Computed values

monoclinic K$_2$Bi$_4$S$_7$ (No. 15); DFT (r2SCAN); avg. 1NN shell distance (Bi site): 2.657 Å
rhombohedral NaLiBi$_2$O$_6$ (No. 146), at the lattice parameters of NaLiNb$_2$O$_6$; DFT (PBEsol) (remark: doubtful: the result may have an error that comes from the set-up or the analysis); avg. 1NN shell distance (Bi site): 2.075 Å
monoclinic Bi$_4$SSe$_3$I$_4$ (No. 6); PBE+D3(BJ); avg. 1NN shell distance (Bi site): 2.943 Å